First-principles data

ZnRu3Mn3P4(0001) [P-6m2], Mn3ZnP termination above Ru3P3
functional: r2SCAN meta-GGA
WF: 3.91 eV

CrH2(100) [I4/mmm], a half layer of CrH2 termination above CrH2
functional: r2SCAN meta-GGA
WF: 4.01 eV

D022 Ga3Nb(101), a half layer of Ga termination above Ga and Nb
functional: r2SCAN meta-GGA
WF: 4.44 eV

ordered CoGa0.75Al0.25(100) [P4/mmm], a half layer of Co termination above Ga3Al
functional: r2SCAN meta-GGA
WF: 4.36 eV

cubic Laves phase Pt2Nd(111), Pt termination above Nd
functional: r2SCAN meta-GGA
WF: 3.90 eV

cubic LaTiO3 [Pm-3m], (310) surface, ending in La (out of LaTiO) over 2 O
functional: r2SCAN meta-GGA
WF: 2.48 eV

Au2Y7Te2(011) [Imm2], Y termination above Y and Te
functional: r2SCAN meta-GGA
WF: 2.82 eV

Al3IrNiCoZr3(11-20) [P-6], 2 Al termination above CoNiIr
functional: r2SCAN meta-GGA
WF: 4.20 eV

ZnNi4Zr(111) [F-43m], 3 Ni termination above Zr
functional: r2SCAN meta-GGA
WF: 4.91 eV

D022 Ni3V(112), Ni3V termination above Ni3V
functional: r2SCAN meta-GGA
WF: 5.06 eV

L12 Fe3Pt [Pm-3m], (100) surface, ending in FePt over 2 Fe
functional: r2SCAN meta-GGA
WF: 4.60 eV

Rh5LaSi2(100) [Immm], Rh5LaSi2 termination above Rh5LaSi2
functional: r2SCAN meta-GGA
WF: 4.21 eV

Rh3In2S2 [R-3m], (01-12) surface, ending in S over 2 Rh
functional: r2SCAN meta-GGA
WF: 5.49 eV

AlAu(001) [P2_1/m], a half layer of Al termination above Al and Au
functional: r2SCAN meta-GGA
WF: 4.25 eV

Zr3ON(10-10) [R-3], a half layer of Zr3ON termination above Zr3ON
functional: r2SCAN meta-GGA
WF: 3.06 eV

NbRh2 [Cmmm], (001) surface, ending in 3 Rh over Nb2Rh
functional: r2SCAN meta-GGA
WF: 4.45 eV

T-phase Al18Mn2Mg3(100), Mg (out of MgAl4) termination above 4 Al
functional: r2SCAN meta-GGA
WF: 4.01 eV

ordered Ba0.5Ca0.5Sb2(001) [Pm], Sb termination above Sb and Ca
functional: r2SCAN+rVV10
WF: 4.92 eV

Pt2Pd3Mn(010) [Cmmm], PdPt termination above MnPd
functional: r2SCAN meta-GGA
WF: 5.23 eV

CuTiGe(210) [Pnma], Ge termination above Ti
functional: r2SCAN meta-GGA
WF: 4.56 eV

LaPdIn5 [P4/mmm], (001) surface, ending in LaIn over 2 In
functional: r2SCAN meta-GGA
WF: 2.79 eV

β1-Cu3Al [Fm-3m], (111) surface, ending in Cu over Al
functional: r2SCAN meta-GGA
WF: 4.15 eV

Ir2CaP2(0001) [P3_221], a half layer of CaIr termination above P
functional: r2SCAN meta-GGA
WF: 4.40 eV

CoNi3 [R-3m], (0001) surface, ending in Ni over Ni and Co
functional: r2SCAN meta-GGA
WF: 4.93 eV